Computed values

At the PBEsol level, Hf2GaAs3 [P-4m2] (remark: doubtful) shows a resistivity times mean free path, ρλ (along c) of 52.97 10⁻¹⁶ Ω m².
At the r2SCAN level, CuZn₂AlSe₄ [I-42m] (remark: without LO-TO splitting) shows a highest zone-center phonon frequency of 350 cm-1.
According to r2SCAN, TiMoCAs [P-6m2] (fixed TiNbCAs cell) has a mean distance to the nearest neighbour of 2.303 Å and a mean distance from the Mo site to its 3 nearest neighbours of 2.183 Å.
At the r2SCAN level, La₂CuOsSi₆ [Amm2] shows a mean distance from Os to its 5 nearest neighbours of 2.375 Å.